DFT results

an extra P atom in amorphous TiN, relaxed from the largest voids, mean over sites
functional: r2SCAN
remark: not checked against measurements; a learned potential made the glass
E$_{sol}$ (ref. bulk P): -0.54 eV

PSG with a 1:8 P:Si atomic ratio (modeled as Si$_{32}$P$_{4}$O$_{74}$), one Xe atom, at the minimum-energy site of one simulation cell, centre 2.72 Å from the closest atom of the guest-free glass, closest contact Xe···O = 2.98 Å
functional: rev-vdW-DF2 on r²SCAN+rVV10 geometries
remark: not checked against measurements; the glass is a bond-switching model
insertion energy (from the gas phase, negative when bound): 0.44 eV

Ru atom dissolved interstitially in amorphous Zr$_{2}$Al$_{2}$O$_{7}$, q = +2, midgap Fermi level, mean over the most stable site in each supercell
functional: r²SCAN+rVV10 on r²SCAN geometries
remark: not checked against measurements; a learned potential made the glass; the glass settled further in some cells
E$_{sol}$ (ref. bulk Ru): 2.48 eV
insertion energy relative to an isolated Ru atom: -4.19 eV

NiSi (space group Pnma, no. 62), nitrogen trapped by the nickel vacancy, N neighboring 3 Si and 1 Ni, vacancy creation included, reference states: N$_{2}$(g) for added N, elemental nickel for removed Ni
functional: RPBE on rescaled r²SCAN geometries
remark: not checked against measurements
solution energy E$_{sol}$ excluding zero-point energy: 2.35 eV
solution energy including r2SCAN zero-point energy: 2.39 eV